monoclinic HfO2 (P21/c), Fe on Hf's site, in its lowest form at each charge by DFT (r2SCAN) (remark: the supercell may bias an open shell's anisotropy; not checked against measurements) => lowest principal value of the elastic dipole tensor for q = -2, EF = E_VBM (positive = expansive) -1.0 eV, elastic dipole tensor, middle principal component, q = -2, EF at VBM, positive if the defect expands the lattice 1.2 eV, maximum eigenvalue of the elastic dipole tensor Pij for q = -2 and EF = E_VBM (positive = expansive) 9.0 eV
*MoBr₃ → *MoBr₂ + *Br over Mo(111) by RPBE//rev-vdW-DF2 (remark: this method puts whole depositions too far uphill) => energy of reaction with all species adsorbed separately -0.46 eV
hcp Ru(0001) / 7.2 N atoms per nm² / CsCl-type RuAl(110) junction, ordered bottom → top, 15:8 lateral supercell, strained ≤2%, close-packed directions in parallel by PBEsol + Landauer transport (remark: the same calculation in r2SCAN missed its lab check on sharp joins of pure metals; an idealized interface; a lower structure may exist) => area-normalized resistance 1.58 fΩ m², 1 − T̄ for electrons incident from the lower Ru (T̄ = mean transmission probability) 73.1 %, mean reflection probability, electrons incident from upper RuAl 67.3 %, Landauer conductance per unit area 0.4455 ×10¹⁵ S/m²
gas-phase ion-pair dissociation e⁻ + InFCl₂ → InCl₂⁺ + F⁻ + e⁻ by ωB97M-V//ωB97X-D3(BJ) (remark: not checked against measurements) => 0 K thermochemical limit for the reaction 9.24 eV